Computed values

We ran PET-MAD-S 1.6 (machine-learned potential) on MgZn3Ag2F10 (Cm) and found that its Hill shear modulus is 22.28 GPa, its VRH-averaged elastic modulus E is 60.54 GPa, its largest normal-mode wavenumber at the simulation cell's Brillouin-zone center is 498.5 cm-1, its energy of mixing ΔE_mix (reference states: Mg2AgF5 and Zn2AgF5, both in space group Cmcm) is 1.428 meV/atom, its Hill-averaged Poisson ratio is 0.359 and its polycrystalline longitudinal elastic wave velocity v_l is 4.448 km/s.